Q: What does a mean-field microkinetic model on optB88-vdW//rev-vdW-DF2 (worse than guessing on published processes) give for thermal atomic layer deposition of Ir on Ir(100) from Ir(CH2CHCH2)(CO)3 and N2H4, with Ir(CH2CHCH2)(CO)3 dosed first (doses: 10 Pa for 2 s then 100 Pa for 10 s, with 5 s purges) (remark: this model missed its lab check; the precursor already loosens a ligand as it lands; the model has no sink for the precursor's carbon, so any that stays limits growth; unlimited, CVD-like growth from an endless supply of gas, with solid C favoured)?
A: The net growth per cycle of iridium at a deposition temperature of 200 °C is 0.39 atoms/nm², the net growth per cycle of iridium at a deposition temperature of 300 °C is 21 atoms/nm² and the net growth per cycle of iridium at a deposition temperature of 400 °C is 180 atoms/nm².

Q: What does RPBE on rescaled rev-vdW-DF2 geometries give for the Al(111) slab with a single H-for-Al substitution at 2.4 Å depth (H at the vacancy edge, cost of creating the vacancy included) (remark: the same calculation in rev-vdW-DF2 missed its lab check on pure metals)?
A: The substitutional energy of H in place of Al (H from ½ H2 gas, Al to bulk Al) is 1.17 eV and the seg. energy (ref. like site at depth 4.7 Å, negative favors this site) is 0.07 eV.

Task: estimate the rev-vdW-DF2 result for Hf(N(CH3)2)2Cp(NH) adsorbed on Hf/N-terminated HfN(100).
Answer: longest intra-adsorbate C-C bond length 1.42 angstrom

Q: What does HSE06 give for a Si atom (bonded to 3 O at 1.60 to 1.65 Å and 1 Si at 2.39 Å; 1.3 Å from the defect's centre; 6.2 Å into the amorphous HfSiO4 from the interface) at an O vacancy (charge 0; 5.7 Å into the amorphous HfSiO4 from the interface) in a stack of HfSiO4/Si(001) stack (remark: one small model of the interface)?
A: The ground-state IAO charge of Si is 1.31 e.

Task: estimate the ωB97M-V/SMD//B3LYP-D4 result for the aqueous cleavage of the Si-N bond of Si(NHSiH3)2F-NHSiH3 (a cluster model of silicon nitride) by water (helped by acetic acid) (3 further explicit waters, etchant at 1 mol/L, associative path) (remark: this method missed its lab check; ωB97M-V's Si-N barriers are far below those from measured etch rates).
Answer: overall free-energy barrier ΔG‡ (25 °C, largest climb from the reactants or any earlier minimum) 40.9 kJ mol⁻¹, log₁₀(k_TST/s⁻¹) per bond (25 °C, [etchant] = 1 M) 5.6 and Eyring log(k_2/M⁻¹ s⁻¹) per bond at 25 °C and infinite dilution 5.6

Q: What does transition-state theory on r²SCAN+rVV10 give for one NH3 molecule in GeSe2 (amorphous) (at the bottleneck of one simulation cell, centered 2.26 Å from the nearest atom of the unperturbed glass, shortest guest–host contact H···Se 2.66 Å) (remark: not checked against measurements; a learned potential made the glass; may hold only below about 10^2 Pa; one of the path's saddles is unconfirmed, so the barrier may be too low; a lower path may be missing; uncertain by an order of magnitude or more; a real film may be far more permeable)?
A: The log10 of that cell's dilute-gas permeability in mol/(m s Pa) at 25 °C is -21.0.

Task: estimate the r²SCAN+rVV10 result for a Cl atom (in ClF; bonded to F) of reacted ClF3 (split into ClF2 (on Hf) and F (on Hf)) on amorphous HfO2 bearing 6.7 fluorine atoms per square nanometer (adsorbed at a surface density of 0.84 × 10¹⁴ per cm²) (remark: one small patch, and a learned potential made the glass; the surface is metastable, as it has a lower form; other products may be lower).
Answer: interatomic distance between bonded Cl and F atoms 1.73 angstrom and z − z(top heavy atom of the adsorbate-free surface) -1.4 angstrom

Q: What does HSE06 give for the Mg_B–H_i center in h-BN (P63/mmc) (at the measured lattice, charge -1, spin 1/2, about Cs symmetry, nucleus: N with 3 B at 1.43 to 1.48 Å, 1.48 Å from the atom with the most spin, mean of 2 alike) (remark: this charge is never the stable one)?
A: The ¹⁴N HFC principal value A_ii (lowest in magnitude) is 8.05 MHz, the ¹⁴N principal hyperfine coupling constant (middle by magnitude) is 8.27 MHz, the principal ¹⁴N hyperfine coupling constant of largest magnitude is 14.0 MHz and the core-polarization correction to the ¹⁴N Fermi-contact hyperfine coupling is -1.23 MHz.

Q: What does r²SCAN+rVV10 give for diamond(111), with one H on each top C atom, after replacing 4.6 H per nm² by Cl (A = 0.88 nm² per surface cell) (remark: from a provisional projection)?
A: The ICOHP(Cl-C), mean for added Cl bonded to 1 C is -6.94 eV and the mean ICOBI per Cl–C bond, added Cl with 1 C neighbours is 0.89.

Task: estimate the HSE06 on r²SCAN geometries result for an O atom (neighbours Ga at 1.77 Å (which has 4 O), Zn at 1.92 Å (4 O), Zn at 2.11 Å (4 O); 2.22 Å from the defect) at an O vacancy holding one H (charge +1; as H on metal; the missing O was bonded to 2 Ga and 2 Zn; nearest metals Zn at 1.8 Å, Ga at 1.9 Å, Ga at 2.4 Å, Zn at 2.4 Å and Ga at 3.5 Å) in amorphous InGaZnO_x (In/Ga/Zn molar ratio 1/3/6) (remark: such values missed their lab check; a learned potential made the glass).
Answer: C_Q(¹⁷O) -4.37 MHz and electric field gradient asymmetry parameter 0.78

Task: estimate the PBEsol on HSE06 geometries result for the Mg_Si–Mg_Si center in low quartz (SiO2) (charge -1, spin 1/2, about C1 symmetry, nucleus: O with 1 O at 1.32 Å and 1 Mg at 2.25 Å, part of the defect and with the most spin).
Answer: isotropic hyperfine interaction with the oxygen-17 nucleus -22.2 MHz, A_dip(¹⁷O) (A∥ = A_iso + 2A_dip) -104 MHz, oxygen-17 quadrupole coupling constant (QCC) 17.3 MHz and spin density integrated over the atom's Voronoi cell 0.609 electrons

Task: estimate the HSE06 result for interstitial H near the interface of SiO2 on the polar faces of Al0.25Ga0.75N (2.6 Å into the Al0.25Ga0.75N from interface 2, the N face, (000-1), of Al0.25Ga0.75N against SiO2, bonded to 1 N at charge +1, bonded to 3 Al at charge -1) (remark: one site in one model; its depth differs with its charge; this method missed its lab check; includes rebonding).
Answer: configuration coordinate displacement ΔQ for the +1/-1 transition 9.5 amu^½ Å

Task: estimate the HSE06 result for Ru_Zr in monoclinic ZrO2 (charge -1, spin 1/2, about C1 symmetry, nucleus: O with 3 Zr at 2.14 to 2.26 Å and 1 Ru at 2.16 Å, 2.16 Å from the atom with the most spin).
Answer: isotropic hyperfine interaction with the oxygen-17 nucleus -9.45 MHz, A_dip(¹⁷O) (A∥ = A_iso + 2A_dip) -3.99 MHz, oxygen-17 quadrupole coupling constant (QCC) -2.21 MHz, asymmetry parameter η 0.34, spin density integrated over the atom's Voronoi cell 0.020 electrons and spin-up minus spin-down s occupation in the atom's PAW sphere 0.001 electrons

Q: What does one-shot HSE06 on r²SCAN+rVV10 orbitals and geometries give for a slab model of the monoclinic Hf0.5Zr0.5O2 (001) surface (P21/c, free-standing, 6 cation layers) (alternate Hf and Zr planes, 2×1 cell, no passivation, 2 La for Hf and 1 V_O per 53 Å² of cell area, dopants just beneath the outermost cation layer of the face with the lower vacuum level before doping) (remark: the same calculation in r2SCAN+rVV10 missed its lab check; the doped film is only metastable)?
A: The La segregation energy with respect to the middle of the slab (negative values favour segregation) is 0.083 eV per La.

Q: What does G0W0@ωB97X-D3(BJ)//ωB97X-D3(BJ) give for gaseous ZnH(NHtBu) (name: (tert-butylamido)hydridozinc) (remark: not checked against measurements)?
A: The binding energy of occupied level 14 counted down from the HOMO, degenerate levels counted once is 17.3 eV, the binding energy of occupied level 15 counted down from the HOMO, degenerate levels counted once is 18.3 eV, the binding energy of occupied level 16 counted down from the HOMO, degenerate levels counted once is 22.3 eV, the binding energy of occupied level 17 counted down from the HOMO, degenerate levels counted once is 23.7 eV and the binding energy of occupied level 18 counted down from the HOMO, degenerate levels counted once is 26.9 eV.

Task: estimate the r²SCAN+rVV10 result for the band of the bend of GeH bonded to Ge and two Si (2 modes per cell) at the reacting site after the step O-H* + Hf(NMe2)4 → O-Hf(NMe2)3* + HNMe2 on Si0.5Ge0.5(100), with OH on each dimer's Si and H on its Ge, on alternate sides of the row (1.2 nm² cell) (remark: one random arrangement of the alloy; the product may have lower forms).
Answer: mean harmonic wavenumber weighted by IR intensity 568 cm^-1 and harmonic freq. (deuterated, H → D) 406 cm^-1